At the RPBE//r2SCAN+rVV10 level, the etch step (*Ge)3Ge(CH3) + HCl(g) → (*Ge)2GeCl(CH3) + *GeH (HCl breaking the Ge-Ge back bond) on H-terminated Ge(111) with one H per top-layer Ge atom (lateral cell area of 1.25 nm²) (remark: not checked against measurements) shows an E<sub>ads</sub> before reaction (negative = bound) of 0.04 eV and an E(product) − E(separated reactants) of 1.02 eV.
According to r2SCAN+rVV10, the reaction O-GeF3* + H2O → O-GeF2(OH)* + HF (co-reactant's ligand exchange; following O-H* + GeF4 → O-GeF3* + HF; the grafted Ge is bonded to one O of the surface) on α-cristobalite SiO<sub>2</sub>(101) with a single-silanol density of 4.9 nm⁻² (periodic cell with a 1.63 nm² cross section) (remark: not checked against measurements) has an adsorption energy E<sub>ads</sub> of the reactant (negative = exothermic) of -0.87 eV, a final-state energy with the by-product desorbed, referenced to the isolated reactants of -0.03 eV, a pre-desorption reaction energy E<sub>rxn</sub> (vs. separated reactants) of -0.76 eV and a gaseous product desorption energy of 0.73 eV.
At the rev-vdW-DF2//r2SCAN+rVV10 level, the reaction SnH4(g) + H* → SnH3* + H2(g) (exchange with a surface group; the molecule's Sn atom gives one of its own H atoms to the leaving group, and takes the surface's) at a surface Si atom at a step's edge on H-terminated Si(001)-(2×1) with nonrebonded SB steps (4.73 nm² slab cell) (remark: not checked against measurements) shows an E<sub>ads</sub> before reaction (negative = bound) of -0.22 eV, an energy change on going from the separated reactants to the separated products of -0.34 eV, a pre-desorption reaction energy, from separated reactants to adsorbed products of -0.39 eV and a product desorption energy of 0.05 eV.
At the r2SCAN+rVV10 level, the etch step (*N)2SiF2 + PF5(g) → (*N)SiF3 + *N(PF4) (PF5 breaking the Si-N back bond; once the site has reacted with 1 HF; the site also has a dative bond to *NH2) on β-Si3N4(0001) with 6.0 NH2 and 6.0 NH per nm² (1.50 nm² cell) (remark: not checked against measurements) shows an adsorption energy E<sub>ads</sub> before reaction (negative = exothermic) of -0.21 eV and an E(product) − E(separated reactants) of 0.43 eV.